DFT results

With vdW-DF3-opt1, we obtain for a (110)-oriented surface of RuMn4Nb5 in P4/mmm (film 8.6 angstroms in thickness) (remark: doubtful) a density of states within about 0.2 eV of the Fermi level of 0.884 states/eV per atom. With rev-vdW-DF2, we obtain for a two-dimensional crystal of brucite-type H2CoO2 (4-layer) a density of states within about 0.2 eV of the Fermi level of 0.901 states/eV per atom, a spin polarisation near the Fermi level of -99.87 % and a largest spin moment on one atom of 2.611 μB. Calculations on a (110)-oriented surface of Pd4Pt5Rh in P4/mmm (film 5.8 angstroms in thickness) with DFT (r2SCAN) yield a density of states within about 0.2 eV of the Fermi level of 1.758 states/eV per atom. With DFT (PBEsol), we obtain for a (11-20) film of MgZnIn (about 9 Å thick) (remark: doubtful) a density of states within about 0.2 eV of the Fermi level of 0.485 states/eV per atom.